Pt-Au compound PtAu (#129), neutral N_i, supercell of 36 atoms by DFT-PBEsol -> average DOS within approximately ±0.4 eV of the Fermi level 0.741 states/eV per atom
Sr-Ag-Zn compound SrAg2Zn (#160), neutral H_i, supercell of 32 atoms by DFT (LDA) -> average DOS within approximately ±0.4 eV of the Fermi level 0.420 states/eV per atom